Q: What does PBEsol give for orthorhombic BaCr<sub>2</sub>O<sub>5</sub> in Pmmn, No. 59 (remark: doubtful: the gap is so narrow that the bands may be inverted)?
A: The electron band mass is 3.50 m₀.

Task: estimate the mBEEF result for tetragonal Al<sub>4</sub>SnSiS<sub>2</sub> in I-4, No. 82.
Answer: electron band mass 0.36 m₀

Q: What does HSE06 give for trigonal Mg<sub>4</sub>Hg<sub>2</sub>STe<sub>5</sub> in P3m1, No. 156?
A: The volume per atom is 26 A^3/atom.

Q: What does PBEsol give for tetragonal CsKCa<sub>2</sub>Bi<sub>2</sub> in P4mm, No. 99?
A: The VRH shear modulus G is 8.36 GPa, the modulus of elasticity (Hill average) is 21.63 GPa, the stiffness matrix element C11 is 35.26 GPa, the stiffness matrix element C12 is 5.22 GPa and the stiffness matrix element C13 is 12.32 GPa.

Q: What does SevenNet-0 (machine-learned potential) give for tetragonal Mg<sub>2</sub>ZnSe<sub>2</sub>Te in I-4m2, No. 119 (remark: without LO-TO splitting)?
A: The ω<sub>max</sub>(Γ) is 285 cm⁻¹.

Task: estimate the LDA result for cubic neon (Ne) in Fm-3m, No. 225.
Answer: electron band mass 0.77 m₀
Experiment gives Ne (solid, Fm-3m) an electron mass of 0.5 m_e (from Wannier series of methyl iodide impurity, impurity absorption spectra).

Q: What does GFN1-xTB (tight binding) give for hexagonal boron nitride (BN) in P-6m2, No. 187 (uniaxial strain ∥ [1-100]: +3%, transverse dimensions constant)?
A: The elastic strain energy is 20.64 meV atom⁻¹ and the uniaxial stress (tension positive) is 23.15 GPa.

Task: estimate the r²SCAN result for Cu2ZnCdGa2S6 in P1.
Answer: volume per atom 20 A^3/atom